HSE06+D3 gives Cu2TeBr6 in R-3 a softest optical mode frequency at q = 0 (negative if unstable) of 38.13 cm^-1.